Simulation summary

Compound; Symmetry; Case; Method; Remark; WF [eV]
ScCr6Ge6; P6/mmm, #191; (10-11) face, slab thickness = 3.8 Å; BEEF-vdW; doubtful: the cells may be in different spin or electronic states, so their differences needn't come from the stated change; 4.7
ScZr3Cu4; P4/mmm, #123; (110) face, slab thickness = 9.1 Å; DFT (r2SCAN); -; 3.6